First-principles data

Calculations on a Ga atom (bonded to 4 O at 1.82 to 1.87 Å) (the highest in coupling of 3 such) in amorphous InGaZnO4 of low density (5.24 g/cm³) (defect-free, quenched sample 4) with DFT-r2SCAN (remark: such values missed their lab check; a learned potential made the glass) yield a ⁷¹Ga NMR quadrupolar coupling parameter C_Q of 25.5 MHz and an EFG tensor asymmetry of 0.22.